DFT results

otherwise hydrogen-covered silicon (001)-(2×1) surface with a germanium top layer, reaction Cl* + H* → HCl(g) (recombinative desorption; both atoms leave one Ge atom) with both atoms from the first of two neighbouring top atoms that aren't dimerised (GeH-Cl and GeH-H), cell cross-section 2.36 nm² parallel to the surface; RPBE//r²SCAN+rVV10 (remark: not checked against measurements); reaction energy including product desorption: 0.81 eV; ΔE$_r$ to the adsorbed product state, prior to desorption: 0.75 eV; energy required to desorb the gaseous product: 0.07 eV